Simulation summary

Crystal, Symmetry, Case, Theory, Volume [Å³/atom]
Eu2OTe, "R-3m, no. 166", +0.8% uniaxial strain along [11-20], MACE-MPA-0 (machine-learned potential), 24.0